* Ge wet-etch step modeled by Ge-Ge cleavage of the GeH2(GeH3)-GeH3 cluster with F⁻(aq), 6 further explicit waters, etchant at 1 mol/L, direct path with no adduct: ωB97M-V/SMD//B3LYP-D4 (remark: this method missed its lab check; no saddle was found, so a constrained structure stands in for it) Gibbs energy at 25 °C of the second transition state, where the germanium–oxygen bond forms, referenced to infinitely separated reactants 131.0 kJ/mol
* initially bare amorphous InGaZnO4, then with 7.7 HCl per nm² added, recoil ejection of ZnCl from the surface, kick along the outward normal to the group ZnCl as a whole with ligands that it shared with its neighbours, which has 1 Zn-O, 2 Zn-Cl and 1 Cl-Zn bonds to the surface and whose Zn lies 0.91 Å below the highest atom, 1.16 nm² cell at 0 K, one trajectory after a recoil of 5.208 eV, the departing fragment being the kicked atoms with any ligands that hung on them, less any that have broken away: r2SCAN molecular dynamics (remark: may be off, as the trajectory didn't conserve energy well; a learned potential made the glass) rise of the departing fragment at 227.8 fs 3.50 Å, rise of the departing fragment at 284.8 fs 4.00 Å